Formula & Symmetry & System & Theory & Remark & Result \\
\hline
α-aluminium oxide & - & C$_{\mathrm{O}}$, charge -1, 1 unpaired electron & hybrid DFT (HSE06) & - & C self-force constant along the softest principal axis 13.8 eV/Å²; intermediate principal on-site spring constant k$_{mid}$ of carbon 27.7 eV/Å²; on-site force constant of C along the stiffest direction 35.5 eV/Å² \\
B3 aluminium arsenide & - & C$_{\mathrm{Al}}$, charge -1 & hybrid DFT (HSE06) & from a small supercell, whose images affect the defect strongly; the force constants are rough & onsite force constant Φ$_{ii}$ of the carbon atom along any direction 8.9 eV/Å² \\
diamond-cubic Ge & Fd-3m & C on Ge's site, neutral & hybrid DFT (HSE06) & - & onsite force constant Φ$_{ii}$ of the carbon atom along any direction 12.2 eV/Å² \\
cubic boron monoarsenide & F$\bar{4}$3m & C$_{\mathrm{i}}$, charge +1, 1 unpaired electron & hybrid DFT (HSE06) & from a small supercell, whose images affect the defect strongly & C self-force constant along the softest principal axis 4.0 eV/Å²; intermediate principal on-site spring constant k$_{mid}$ of carbon 27.3 eV/Å²; on-site force constant of C along the stiffest direction 45.4 eV/Å² \\
zinc-blende gallium(III) antimonide & F$\bar{4}$3m & C$_{\mathrm{Sb}}$, charge -1 & hybrid DFT (HSE06) & - & onsite force constant Φ$_{ii}$ of the carbon atom along any direction 12.9 eV/Å² \\
wurtzite aluminium nitride & P6$_3$mc & C$_{\mathrm{Al}}$, neutral, 1 unpaired electron, C relaxed off the site & DFT (PBEsol) & - & C self-force constant along the softest principal axis 4.2 eV/Å²; intermediate principal on-site spring constant k$_{mid}$ of carbon 32.7 eV/Å²; on-site force constant of C along the stiffest direction 33.9 eV/Å² \\
zinc-blende InP & F-43m & C on P's site, charge -1 & DFT (r2SCAN) & - & onsite force constant Φ$_{ii}$ of the carbon atom along any direction 12.6 eV/Å² \\